{"formula": "4H-SiC", "case": "defect pair of fluorine at the carbon position and vanadium at the silicon position, 4H polytype, charge +3, spin 1/2, on the quasi-cubic site of C and the quasi-cubic site of Si, about C1 symmetry, nucleus: C with 3 Si at 1.86 to 1.87 Å and 1 V at 1.96 Å, 1.96 Å from the atom with the most spin", "xc": "PBEsol on HSE06 geometries", "carbon-13 contact hyperfine coupling [MHz]": -11.0, "axial component b of the carbon-13 hyperfine tensor (A∥ = a + 2b) [MHz]": 3.90, "Voronoi spin population of the atom [electrons]": 0.036}
{"formula": "C", "sg": "Fd-3m", "case": "defect pair of a substitutional magnesium impurity and a substitutional silicon impurity (MgC–SiC), charge +1, spin 1/2, about Cs symmetry, nucleus: C with 4 C at 1.52 to 1.55 Å, 2.34 Å from the atom with the most spin, mean of 2 alike", "xc": "PBEsol on HSE06 geometries", "remark": "probably depends on the cell's size", "carbon-13 contact hyperfine coupling [MHz]": 8.10, "axial component b of the carbon-13 hyperfine tensor (A∥ = a + 2b) [MHz]": 3.79, "Voronoi spin population of the atom [electrons]": 0.026}